{"compound": "O2* → 2 O* on C2H5-precovered Ru(0001) (2.9 C2H5/nm²)", "system": "periodic surface cell of 1.02 square nanometres", "method": "harmonic transition-state theory on r²SCAN+rVV10//rev-vdW-DF2", "remark": "the same calculation in rev-vdW-DF2 missed its lab check on clean surfaces' barriers; an adsorbed state may be short-lived; it may split as it lands; the layer rearranges into a higher form than its reference, and a lower one may exist; the search may have missed a lower arrangement of the layer; no saddle, as the path falls straight to the products", "decadic logarithm of the forward rate coefficient in s⁻¹ at 200 °C": 10.2, "decadic logarithm of the forward rate coefficient in s⁻¹ at 300 °C": 10.8, "decadic logarithm of the forward rate coefficient in s⁻¹ at 400 °C": 11.2}
{"compound": "anatase (TiO2)_8 containing 1 substitutional Sn at Ti positions", "system": "P-42m phase, (001) film, biaxial strain of -2%", "method": "HSE06 on r²SCAN+rVV10 geometries", "remark": "not checked against measurements; its symmetry isn't settled", "theoretical electronic band gap [eV]": 3.99}
{"compound": "TaC", "space_group": "Fm-3m", "system": "chlorine trapped by the carbon vacancy, Cl neighbouring 6 Ta and 12 C, vacancy creation included, Cl from HCl precursor giving off H2, C removed to its elemental phase", "method": "PBEsol on rescaled r²SCAN geometries", "remark": "not checked against measurements", "energy of solution ΔE_sol (ZPE not included) [eV]": 4.03, "solution energy including r2SCAN zero-point energy [eV]": 4.04}
{"compound": "a-In–Ga–Zn–O with cation ratio In:Ga:Zn = 5:1:6", "system": "In atom (bonded to 6 O; 2.71 Å from the defect) at interstitial H (charge +1; as a hydroxyl; nearest metals Zn at 2.3 Å, Zn at 2.5 Å, In at 2.5 Å, In at 2.7 Å and In at 2.9 Å)", "method": "HSE06 on r²SCAN geometries", "remark": "such values missed their lab check, which had only other elements; a learned potential made the glass", "indium-115 quadrupolar coupling C_Q [MHz]": 167}
{"compound": "reaction CH3Cl* → CH3* + Cl* on Si-terminated ZrSi2(021) (axes c < a < b)", "method": "RPBE//rev-vdW-DF2", "remark": "not checked against measurements", "reaction energy E_rxn, non-interacting separate adsorbates [eV]": -2.18}
{"compound": "rutile-structured TiO2", "system": "P42/mnm phase, (001) film, biaxial strain of -3%", "method": "DFT-PBEsol", "remark": "not checked against measurements", "lowest zone-center optical phonon frequency of the 24-atom cell without LO-TO splitting [cm^-1]": 48, "highest optical phonon frequency at q = 0 (24-atom cell, no non-analytical correction) [cm^-1]": 850}
{"compound": "the reaction Ti(N(CH3)2)2CpN* → Ti(N(CH3)2)CpN* + N(CH3)2* on N/Ti-terminated TiN(100)", "method": "harmonic transition-state theory on RPBE//rev-vdW-DF2", "remark": "the saddle has no imaginary mode on a rigid slab; the barrier may be too low, as DFT didn't follow the whole path", "decadic logarithm of the forward rate coefficient in s⁻¹ at 200 °C": 10.4, "decadic logarithm of the forward rate coefficient in s⁻¹ at 300 °C": 10.7, "decadic logarithm of the forward rate coefficient in s⁻¹ at 400 °C": 11.0, "lg(k_rev/s⁻¹) at 300 °C, site-normalised, unit coverages": 0.6}
{"compound": "amorphous Si3N4 with surface densities of 4.3 NH2 and 4.3 NH per nm²", "system": "tricarbonyl(cycloheptatriene)molybdenum adsorbed, 1.16 nm² periodic slab model", "method": "ωB97M-V//r²SCAN+rVV10", "remark": "not checked against measurements; one patch of a glass that a learned potential made; the slab has a lower form", "non-dissociative adsorption energy (negative if bound) [eV]": -0.96}